Computed values

According to DD-RSH-CAM, Au on Al's site in Al7BN8 [Cm] (an ordered alloy, on the 4b site with 4 N neighbours at a mean 1.90 Å) (remark: spin-orbit coupling matters here, and is left out; less sure for a partly filled d or f shell) has a transition level above valence band (+2/+1) of 0.56 eV, a transition level below conduction band (+2/+1) of 5.33 eV, a transition level above valence band (+1/0) of 1.94 eV, a transition level below conduction band (+1/0) of 3.96 eV, a transition level above valence band (0/-2) of 2.91 eV and a transition level below conduction band (0/-2) of 2.98 eV.

At the HSE06 level, interstitial iron within the layer of free-standing single-layer 1T-PtSe₂ (remark: such values missed their lab check) shows a transition level above valence band (+1/0) of 0.42 eV, a transition level below conduction band (+1/0) of 1.56 eV, a transition level relative to the vacuum level (+1/0) of -5.71 eV, a transition level above valence band (0/-1) of 1.35 eV, a transition level below conduction band (0/-1) of 0.62 eV and a transition level relative to the vacuum level (0/-1) of -4.78 eV.

According to r²SCAN with HSE06 band edges, interstitial Mn in HfZrO4 [P-1] (an ordered alloy) (remark: a lower state may be missing; less sure for a partly filled d or f shell; a charge may not be stable; the carriers may be the host's own; the host's gap may be too narrow) has a transition level above valence band (-1/-2) of 5.10 eV and a transition level below conduction band (-1/-2) of 0.28 eV.

According to r²SCAN with HSE06 band edges, a manganese interstitial defect in rhombohedral aluminium trifluoride (remark: a lower state may be missing; less sure for a partly filled d or f shell; an unsure finite-size correction; the host's gap may be too narrow) has a transition level above valence band (+2/+1) of 7.72 eV and a transition level below conduction band (+2/+1) of 2.79 eV.

According to HSE06, the carbon-sulfur pair (C_Si–S_Si) in diamond cubic elemental silicon (total spin moment of 1 μB in the +1 charge state and 0 μB in the 0 charge state) has a transition level above valence band (+1/0) of 0.42 eV and a transition level below conduction band (+1/0) of 0.72 eV.

According to DD-r²SCAN, the gallium-vacancy pair (Ga_As–Vac_As) in zinc-blende gallium monoarsenide (most favourable atomic arrangement for each defect charge) has a transition level above valence band (+1/0) of 0.38 eV, a pressure coefficient of the transition level's height above the valence band (+1/0) of -183 meV/GPa and a pressure coefficient of the transition level's depth below the conduction band (+1/0) of 297 meV/GPa.

According to HSE06, phosphorus substituting for aluminum in Al8 As7 Sb1 [F4̄3m] (site 16e of an ordered alloy, neighbours 3×As and 1×Sb, ⟨d⟩ = 2.49 Å) has a transition level above valence band (+2/+1) of 0.70 eV, a transition level below conduction band (+2/+1) of 0.96 eV, a transition level above valence band (+1/0) of 1.06 eV and a transition level below conduction band (+1/0) of 0.60 eV.

According to r²SCAN, Sn dissolved interstitially in a-SiCN:H with 21% H (mean over the most stable site of each cell) (remark: not checked against measurements; the glass is a bond-switching model; the guest binds to a flaw of the glass in some cells; charge or spin leaves the guest in some cells; a charge between them is left out, as it didn't stay on the guest; inside a band) has a transition level above valence band (+4/+2) of -0.17 eV.

According to r²SCAN with HSE06 band edges, tungsten substituting for beryllium in wurtzite beryllium monoxide (remark: spin-orbit coupling matters here, and is left out; less sure for a partly filled d or f shell; the host's gap may be too narrow) has a transition level above valence band (+1/0) of 5.78 eV, a transition level below conduction band (+1/0) of 3.79 eV, a transition level above valence band (0/-1) of 7.14 eV, a transition level below conduction band (0/-1) of 2.42 eV, a transition level above valence band (-1/-2) of 7.87 eV and a transition level below conduction band (-1/-2) of 1.70 eV.

At the HSE06 level, the vacancy-vacancy pair (Vac_Al–Vac_N) in 2H-aluminium nitride (net magnetization 1 μB (q = +1), 0 μB (q = 0), metastable geometry for q = 0) shows a transition level above valence band (+1/0) of 1.72 eV and a transition level below conduction band (+1/0) of 3.88 eV.

At the HSE06 level, the gallium-gallium pair (Ga_In–Ga_In) in cubic diindium trioxide (most favourable atomic arrangement for each defect charge) (remark: the pair may not be bound; not checked against measurements) shows a transition level above valence band (+1/0) of 0.55 eV, a pressure coefficient of the transition level's height above the valence band (+1/0) of -16 meV/GPa and a pressure coefficient of the transition level's depth below the conduction band (+1/0) of 53 meV/GPa.

According to DD-RSH-CAM, a gold interstitial defect in 3C-carborundum [F4̄3m] (remark: a lower state may be missing; spin-orbit coupling matters here, and is left out; less sure for a partly filled d or f shell; a charge may not be stable; the guest may have taken a host atom's site; this method missed its lab check) has a transition level above valence band (+3/+2) of 0.06 eV and a transition level below conduction band (+3/+2) of 2.39 eV.

According to dielectric-dependent range-separated hybrid r²SCAN, Ni on Mo's site beside an adatom of H in free-standing monolayer 2H-MoS2 (remark: such values missed their lab check) has a transition level above valence band (-1/-2) of 2.91 eV, a transition level below conduction band (-1/-2) of -0.15 eV and a transition level relative to the vacuum level (-1/-2) of -3.75 eV.

According to r²SCAN, S on O's site next to a vacancy of O in wurtzite ZnO [P63mc] (net spin 1 μB at charge +1 and 0 μB at charge 0) (remark: one charge is never the lowest (negative U); this method missed its lab check) has a transition level above valence band (+1/0) of 0.46 eV and a transition level below conduction band (+1/0) of 0.80 eV.

According to r²SCAN with HSE06 band edges, boron substituting for oxygen in bixbyite lanthanum sesquioxide (remark: r2SCAN misplaces the host's 4f levels; an unsure finite-size correction; the host's gap may be too narrow) has a transition level above valence band (+5/+4) of 2.45 eV and a transition level below conduction band (+5/+4) of 2.47 eV.

At the r²SCAN level, an aluminum vacancy defect in zinc-blende aluminium arsenide (total spin moment of 2 μB in the -1 charge state and 1 μB in the -2 charge state) (remark: the spin is unsure; this method missed its lab check) shows a transition level above valence band (-1/-2) of 0.87 eV and a transition level below conduction band (-1/-2) of 0.94 eV.

According to HSEsol, the aluminum-antimony pair (Al_Sn–Sb_Sn) in rutile tin(IV) oxide [P4₂/mnm] (most favourable atomic arrangement for each defect charge) (remark: its two charges lie on unlike sites or axes; not checked against measurements) has a transition level above valence band (+1/0) of 0.35 eV, a pressure coefficient of the transition level's height above the valence band (+1/0) of -4 meV/GPa and a pressure coefficient of the transition level's depth below the conduction band (+1/0) of 58 meV/GPa.

According to HSE06, Re on C's site in C [Fd-3m] (net spin 1 μB at charge 0 and 0 μB at charge -1) has a transition level above valence band (0/-1) of 3.23 eV and a transition level below conduction band (0/-1) of 2.07 eV.

According to G0W0@r²SCAN + r²SCAN relaxation energies, nitrogen substituting for oxygen in zirconium(IV) silicate [I4₁/amd] (remark: the host's gap may be too narrow; not converged with the cell's size; not checked against measurements) has a transition level above valence band (0/-1) of 2.82 eV.

At the HISS level, a molybdenum interstitial defect in alpha-aluminum(III) oxide (total spin moment of 2 μB in the +4 charge state and 3 μB in the +3 charge state) (remark: the same atoms are lower as another defect; an unsure charge correction; this method missed its lab check) shows a transition level above valence band (+4/+3) of 1.92 eV and a transition level below conduction band (+4/+3) of 7.53 eV.

At the HSE06 level, a manganese interstitial defect in C-type yttrium sesquioxide (remark: a lower state may be missing; less sure for a partly filled d or f shell; the host's gap may be too narrow; this method missed its lab check) shows a transition level above valence band (+4/+3) of 1.08 eV, a transition level below conduction band (+4/+3) of 4.57 eV, a transition level above valence band (+3/+2) of 1.75 eV, a transition level below conduction band (+3/+2) of 3.90 eV, a transition level above valence band (+2/+1) of 4.21 eV and a transition level below conduction band (+2/+1) of 1.45 eV.

According to HSE06, rhodium substituting for aluminum in Al3 N4 Y1 [Cm] (ordered-alloy cell, site 2a, N coordination number 4, mean interatomic distance to these N atoms 1.95 Å) (remark: less sure for a partly filled d or f shell; the host's gap may be too narrow) has a transition level above valence band (-1/-2) of 3.01 eV and a transition level below conduction band (-1/-2) of 0.72 eV.

At the r²SCAN level, the indium-copper pair (In_Hf–Cuᵢ) in monoclinic hafnium(IV) oxide [P2₁/c] (most favourable atomic arrangement for each defect charge) (remark: not checked against measurements) shows a transition level above valence band (+1/0) of 2.09 eV, a pressure coefficient of the transition level's height above the valence band (+1/0) of -5 meV/GPa and a pressure coefficient of the transition level's depth below the conduction band (+1/0) of 10 meV/GPa.

According to HSE06, a hydrogen interstitial defect in calcium difluoride [Fm3̄m] (total spin moment of 1 μB in the 0 charge state and 0 μB in the -1 charge state) (remark: one charge is never the lowest (negative U)) has a transition level above valence band (0/-1) of 5.69 eV and a transition level below conduction band (0/-1) of 3.75 eV.

According to r²SCAN+rVV10 on r²SCAN geometries, interstitial Mo in amorphous MgAl₂O₄ (mean over the most stable site of each cell) (remark: not checked against measurements; a learned potential made the glass) has a transition level above valence band (+4/+3) of 1.52 eV, a transition level above valence band (+3/+2) of 2.43 eV, a transition level above valence band (+2/+1) of 2.76 eV and a transition level above valence band (+1/0) of 3.56 eV.

According to HSE06, the aluminum-lithium pair (Al_Zn–Li_Zn) in indium gallium zinc oxide [P2/m] (ordered-cation model, N↑ − N↓ equivalent to 1 μB at q = +1 and 0 μB at q = 0) has a transition level above valence band (+1/0) of 0.24 eV and a transition level below conduction band (+1/0) of 2.78 eV.

According to HSE06, tantalum substituting for zinc in cubic zinc monosulfide (remark: spin-orbit coupling matters here, and is left out; less sure for a partly filled d or f shell; the host's gap may be too narrow) has a transition level above valence band (+3/+2) of 0.67 eV, a transition level below conduction band (+3/+2) of 2.70 eV, a transition level above valence band (+2/+1) of 1.22 eV, a transition level below conduction band (+2/+1) of 2.16 eV, a transition level above valence band (+1/0) of 2.95 eV and a transition level below conduction band (+1/0) of 0.43 eV.

According to G0W0@r²SCAN + r²SCAN relaxation energies, a silicon interstitial defect in polar orthorhombic zirconium(IV) oxide (remark: a lower state may be missing; the host's gap may be too narrow; the guest may have taken a host atom's site; not converged with the cell's size; not checked against measurements) has a transition level above valence band (0/-4) of 4.93 eV.

At the HSE06 level, the gallium-sulfur pair (Ga_Si–S_O) in alpha-quartz silicon(IV) oxide (most favourable atomic arrangement for each defect charge) (remark: not checked against measurements) shows a transition level above valence band (0/-1) of 2.80 eV, a pressure coefficient of the transition level's height above the valence band (0/-1) of 50 meV/GPa and a pressure coefficient of the transition level's depth below the conduction band (0/-1) of 55 meV/GPa.

According to r²SCAN with HSE06 band edges, strontium substituting for gallium in Al1 Ga3 P4 [P4̄3m] (alloy with ordered site occupancies) (remark: a charge may not be stable; this method missed its lab check) has a transition level above valence band (+1/0) of 0.04 eV and a transition level below conduction band (+1/0) of 2.25 eV.

According to r²SCAN with HSE06 band edges, rhenium substituting for gallium in luzonite Ga₃AlAs₄ (alloy with ordered site occupancies) (remark: spin-orbit coupling matters here, and is left out; less sure for a partly filled d or f shell) has a transition level above valence band (+1/0) of 0.47 eV and a transition level below conduction band (+1/0) of 1.20 eV.

At the HSE06 level, Cl on As's site in Ga7AlAs8 [F-43m] (an ordered alloy, on the 16e site with 4 Ga neighbours at a mean 2.46 Å) (remark: spin-orbit coupling matters here, and is left out) shows a transition level above valence band (+2/0) of 1.15 eV and a transition level below conduction band (+2/0) of 0.34 eV.